DFT results

polar orthorhombic (Pca21) Hf0.5Zr0.5O2 with Ti on 6.25% of the cation sites, (111) film at -2% biaxial strain, one quasi-random Hf15Zr15Ti2O64 cell, uniform polarization reversal with the polar and spacer layers swapping roles
functional: r2SCAN+rVV10
average anion displacement relative to the cations: 0.602 Å
path-averaged effective charge of an anion: -1.97 e

polar orthorhombic (Pca21) ZrO$_{2}$ with Al on 6.25% of the cation sites and compensating vacancies on 1.56% of the O sites, (001) film at -2% biaxial strain, one quasi-random Zr30Al2O63 cell, uniform polarization reversal through the tetragonal structure
functional: r2SCAN+rVV10
average anion displacement relative to the cations: 0.504 Å
path-averaged effective charge of an anion: -2.06 e